the 180° domain wall on (010) in polar orthorhombic (Pca21) HfO2, with the tetragonal pattern kept and the polar layers shifted by half a cell, at +1% biaxial strain across the polar axis by HSE06 on r2SCAN+rVV10 geometries (remark: not checked against measurements; no true barrier, as the top lies below an end in this method) → barrier for the whole wall to move one step (with oxygen staying in its cation tetrahedron) -2.7 mJ/m²
180° DW on (100) in o-ZrO2 (Pca21), unflipped tetragonal pattern, half-cell-shifted polar layers, under 0% (a) and -3% (b) strain orthogonal to the polar axis by LDA on r2SCAN+rVV10 geometries (remark: not checked against measurements; no true barrier, as the top lies below an end in this method) → barrier for the whole wall to move one step (with oxygen staying in its cation tetrahedron) -0.1 mJ/m²